HSE06 gives the Al3PAs2(1 0 0) surface [I-4m2] (film 7.9 angstroms in thickness) an ionization potential of 5.94 eV.
PBE+D3 gives a Si_P center (next to 4 Ga) in Ga3AlP4 [P-4m2] (substituted fraction x = 1/16) (remark: doubtful) a net spin moment of the cell of 0.004 μB and a largest spin moment on one atom of 0.001 μB.
PBE+D3(BJ) predicts that a neutral As-on-In antisite in InGaPAs [R3m] (under -0.75% of biaxial strain in the (0001) plane (on the ordered crystal's own axes), 28-atom cell, from the pure elements) (remark: doubtful: it includes the strain energy of another functional's geometry) has a formation energy of 1.74 eV.
r²SCAN gives Al substituting for Si in rock-salt SiC [Fm-3m] (3.7% Al) (remark: doubtful) a density of states within about 0.4 eV of the Fermi level of 0.112 states/eV per atom.
r²SCAN predicts that VCr5Si2 [P-4m2] has a volume of 11.4 Å³/atom.
PET-OMAD-S (machine-learned potential) predicts that Nb5VAs2 [P-4m2] has a shear modulus (Hill average) of 79.65 GPa, a Young's modulus (Hill average) of 206.4 GPa, a highest zone-centre vibration of the computed cell of 267.4 cm⁻¹ and an energy of mixing from V3As and Nb3As in the Pm-3n structure of 33.70 meV/atom.
r²SCAN predicts that an As_P^× center (site 3 of 3) in Ta2Mo2AsP3 [Cm] (24-atom supercell) has a mean outward shift of the defect site's first shell of neighbours of 0.049 Å and a largest shift of a host atom of 0.054 Å.
GGA-PBE predicts that the Si-I(0 0 1) surface (17.8 Å thick hydrogen-passivated film) has an ionization potential of 4.86 eV.